Task: estimate the transition-state theory on HSE06-D3(BJ)//r2SCAN+rVV10 result for the reaction Hf(OtBu)4 → Hf(OtBu)3* + OtBu* (Hf(OtBu)4 = tetrakis(tert-butoxo)hafnium) on bare amorphous HfO2 (1.19 nm² cell, gas at 10 Pa) (remark: r2SCAN+rVV10 missed its lab check on sticking probabilities; crowded by its periodic images; one patch of a glass that a learned potential made).
Answer: Arrhenius E$_{a}$ of the reaction from the adsorbed state at 250 °C 0.47 eV, log10 of the first-order rate constant for reaction of the adsorbed species, in s⁻¹, at 250 °C 8.0, decadic logarithm of the reverse reaction rate constant, k in s⁻¹, at 250 °C 6.5 and log10 of the one-way (forward) rate per site in s⁻¹ at 250 °C, with no reverse reaction 4.0